DFT results

| compound | system | theory | remark | Bader charge of the Hf atom [e] | total Bader charge of the ligands [e] | outward displacement of the Hf atom [Å] | length of the Hf atom's shortest bond to the surface [Å] | number of the Hf atom's remaining bonds to the surface |
|---|---|---|---|---|---|---|---|---|
| (100) surface of HfF4 | top Hf atom (originally bonded to 6 F) carrying 1 CH3COO (the surface has 1 F fewer), 1.52 nm² supercell | r2SCAN+rVV10 | - | 2.92 | -0.63 | 0.02 | 2.08 | 5 |
| non-crystalline HfO2 with 6.7 F atoms per square nanometre | top Hf atom (originally bonded to 5 F and 1 O) carrying 2 hfac (the surface has 2 F fewer), 1.19 nm² supercell | r2SCAN+rVV10 | crowded by its periodic images; one patch of a glass that a learned potential made; the surface is metastable, as it has a lower form | 2.84 | -1.54 | 0.19 | 1.94 | 5 |
| HfF4(100) | top Hf atom (originally bonded to 6 F) carrying 2 OCH3 (the surface has 2 F fewer), 1.52 nm² cell | r2SCAN+rVV10 | a state may be metastable | 2.81 | -1.17 | 0.02 | 2.05 | 4 |